Task: estimate the rev-vdW-DF2//r2SCAN+rVV10 result for the reaction Ru(dmpd)2 → C14H21Ru* + H* (by C-H scission; Ru(dmpd)2 = bis(2,4-dimethylpentadienyl)ruthenium) on Ru (0001), bare (simulation cell cross-section 1.01 nm²) (remark: r2SCAN+rVV10 missed its lab check on barriers; crowded by its periodic images).
Answer: saddle-point energy relative to the isolated reactants -2.96 eV

Q: What does rev-vdW-DF2//r2SCAN+rVV10 give for the reaction N-H* + HfCl4 → N-HfCl3* + HCl at a full inhibitor layer of HCOOH (bound by HCOOH + NH2* → CHO2* + NH3; 4.3 per nm²) on a-Si3N4 surface bearing 4.3 NH2 groups and 4.3 NH groups per nm² (simulation cell cross-section 1.16 nm²) (remark: not checked against measurements; its edge-sharing tetrahedra may be unusually reactive; one patch of a glass that a learned potential made; the slab has a lower form)?
A: The saddle-point energy relative to the isolated reactants is 0.37 eV, the activation barrier from the adsorbed state is 1.73 eV, the TS energy on the inhibited surface relative to that on the uninhibited surface, each at its best site is 1.44 eV and the reaction energy from the separated reactants to the separated products is 0.27 eV.

Task: estimate the optB88-vdW//r2SCAN+rVV10 result for the reaction O-[C3H9Si]* + MoO2Cl2 → O-MoOCl2(O[C3H9Si])* at a full inhibitor layer of (dimethylamino)trimethylsilane (bound by SiMe3(NMe2) + H* → SiC3H9* + C2H7N; 2.8 per nm²) on amorphous SiO2 film surface with an areal OH density of 4.1/nm² (simulation cell cross-section 1.45 nm²) (remark: not checked against measurements; an unconfirmed saddle; one patch of a glass that a learned potential made; the slab has a lower form).
Answer: saddle-point energy relative to the isolated reactants 0.90 eV and activation barrier from the adsorbed state 1.47 eV

Task: estimate the optB88-vdW//r2SCAN+rVV10 result for the reaction Mo(NtBu)2(NMe2)2 → Mo(NtBu)(NMe2)2* + NtBu* (Mo(NtBu)2(NMe2)2 = bis(tert-butylimido)bis(dimethylamido)molybdenum) at a full inhibitor layer of 3-hexyne (bound by hexyne → C6H9* + ½ H2; 3.4 per nm²) on bare W(110) (1.48 nm² cell) (remark: not checked against measurements; from a constrained structure, not a true saddle; its electronic state is in doubt).
Answer: saddle-point energy relative to the isolated reactants 6.42 eV, activation barrier from the adsorbed state 7.50 eV and TS energy on the inhibited surface relative to that on the uninhibited surface, each at its best site 10.92 eV